DFT results

Y2MgAg4Al3 in P-4m2 by r²SCAN → mean atoms-in-molecules (AIM) charge on Y 1.71 e, mean atoms-in-molecules (AIM) charge on Mg 1.49 e, mean atoms-in-molecules (AIM) charge on Ag -1.86 e, mean atoms-in-molecules (AIM) charge on Al 0.84 e
Pt2CuAl in P4/mmm by r²SCAN → mean atoms-in-molecules (AIM) charge on Pt -1.21 e, mean atoms-in-molecules (AIM) charge on Cu 0.28 e, mean atoms-in-molecules (AIM) charge on Al 2.14 e
TiCoCuIn in F-43m by r²SCAN → mean atoms-in-molecules (AIM) charge on Ti 1.31 e, mean atoms-in-molecules (AIM) charge on Co -0.68 e, mean atoms-in-molecules (AIM) charge on Cu -0.62 e, mean atoms-in-molecules (AIM) charge on In -0.01 e
PtAu6Zn in I4/mmm by r²SCAN → mean atoms-in-molecules (AIM) charge on Pt -0.33 e, mean atoms-in-molecules (AIM) charge on Au -0.08 e, mean atoms-in-molecules (AIM) charge on Zn 0.79 e